{"formula": "monoclinic C₃S₃Ta₄V₂", "sg": "C2/c", "xc": "r2SCAN", "Ta-5d N(EF) per eV per Ta atom": 0.44, "V-3d N(EF) per eV per V atom": 0.95, "C-2p N(EF) per eV per C atom": 0.075, "S-3p N(EF) per eV per S atom": 0.11}
{"formula": "tetragonal AmGdO₈V₂", "sg": "I4̄m2", "xc": "r2SCAN", "ΔE_hull [meV per atom]": 1, "cohesive energy (E_coh) [eV/atom]": 6.33, "mass density [g/cm3]": 6.23, "formation energy E_f calculated with spin–orbit coupling (SOC) [eV/atom]": -3.143}
{"formula": "orthorhombic C₁₂H₁₂NaO₁₂Sm", "sg": "C222₁", "xc": "r2SCAN+rVV10", "principal component of the electric field gradient at the sodium site [×10²¹ V/m²]": -0.74, "electric field gradient asymmetry η at the sodium nucleus": 0.27, "Na quadrupolar coupling constant CQ (absolute value) [MHz]": 1.85, "highest NQR transition frequency for Na [MHz]": 0.935}
{"formula": "tetragonal AlCo₈", "sg": "I4/mmm", "xc": "r2SCAN", "colour parameter L*": 84, "a* (CIELAB colour)": 0.00, "b* value": 5, "CIELAB chroma C*": 5}
{"formula": "tetragonal Ge₂LaNiRh", "sg": "P4/nmm", "xc": "r2SCAN", "density of states at the Fermi level [per eV per atom]": 0.38}
{"formula": "orthorhombic CuRb₂S₄Ta", "sg": "Fddd", "xc": "r2SCAN+rVV10", "binding energy per atom relative to free atoms (SOC included) [eV/atom]": 4.51}
{"formula": "Si3As4", "sg": "P-43m", "xc": "HSE06", "calculated E_gap [eV]": 0.93}
{"formula": "Cs2Ba2(CO3)3", "sg": "I213", "xc": "r2SCAN", "Cs 5p electron count per atom (filled states)": 5.9, "centroid of the occupied Cs 5p PDOS (E_VBM = 0) [eV]": -7.21, "Ba 5p electron count per atom (filled states)": 5.9, "centroid of the occupied Ba 5p PDOS (E_VBM = 0) [eV]": -10.56, "C 2p electron count per atom (filled states)": 1.4, "centroid of the occupied C 2p PDOS (E_VBM = 0) [eV]": -5.59}
{"formula": "monoclinic BiNa₂Se₄Sm", "sg": "P2/m", "xc": "r2SCAN+rVV10", "energy separation ΔE to the next valence band [eV]": 0.69}
{"formula": "trigonal AgCl₈Mg₂Rb₃", "sg": "P3̄m1", "xc": "r2SCAN+rVV10", "ΔE_hull [meV per atom]": 71, "cohesive energy (E_coh) [eV/atom]": 3.42, "mass density [g/cm3]": 2.83}
{"formula": "GaZrMoO6", "sg": "P42nm", "xc": "r2SCAN+U shifted to the HSE06 gap", "long-wavelength index of refraction": 2.35, "high-frequency dielectric constant ε∞": 5.51, "index of refraction n for 589 nm light": 2.51, "optical birefringence (λ → ∞)": 0.055, "birefringence Δn at 589 nm": 0.030, "direct optical absorption onset E_onset at 1 μm⁻¹ [eV]": 2.34}
{"formula": "CsSi", "sg": "P-43n", "xc": "r2SCAN", "elastic stiffness constant C11 [GPa]": 23.4, "elastic stiffness constant C12 [GPa]": 8.4, "elastic stiffness constant C44 [GPa]": 4.8}
{"formula": "Sr3Zn4Ga4", "sg": "Immm", "xc": "r2SCAN", "remark": "metallic, and in good metals electrons carry most of the heat", "B/G": 1.63, "compressional wave velocity [km s⁻¹]": 4.14, "transverse wave speed cT [km s⁻¹]": 2.40, "average speed of sound [km s⁻¹]": 2.67, "Debye temperature TD [K]": 280, "minimum lattice contribution to the thermal conductivity [W/(m K)]": 0.62}
{"formula": "AlCrNbO6", "sg": "P42nm", "xc": "r2SCAN+U", "site-projected magnetic moment of Cr [Bohr magnetons]": 1.77}
{"formula": "cubic Co₅Nb", "sg": "F4̄3m", "xc": "r2SCAN", "Nb-4d N(EF) per eV per Nb atom": 0.60, "Co-3d N(EF) per eV per Co atom": 0.91}
{"formula": "monoclinic Ca₃Cu₄Mg₂", "sg": "C2/m", "xc": "r2SCAN", "smallest copper–copper separation d_min [Å]": 2.49, "nearest-neighbour Mg–Cu distance [Å]": 2.59, "nearest-neighbour Ca–Cu distance [Å]": 2.96}